monoclinic NaMnVSe3 (space group P2_1/m, No. 11) by r2SCAN shifted to the HSE06 gap → long-wavelength refractive index 3.13, optical permittivity ε_opt 9.81, index of refraction at 589 nm 2.92, long-wavelength refractive-index anisotropy 0.703, birefringence at 589 nm 0.384, energy at which direct absorption first reaches 1 per micrometre 0.72 eV